{"compound": "a free-standing (001) film of 6 cation layers cut from monoclinic (P21/c) Hf0.5Zr0.5O2", "system": "Hf and Zr in alternate planes, 2×1 cell, bare, doped with 2 Sm for Hf and 1 O vacancy per 53 Å² cell, dopants in the second cation layer at the face with the lower vacuum level before doping", "method": "PBEsol on r²SCAN+rVV10 geometries", "remark": "not checked against measurements", "ΔE_sol for host + bixbyite Sm2O3 → Sm-doped host + monoclinic HfO2 [eV per Sm]": 0.513, "change in the vacuum-level step ΔE_vac due to doping (high-E_vac minus low-E_vac surface, labeled before doping) [eV]": 0.64}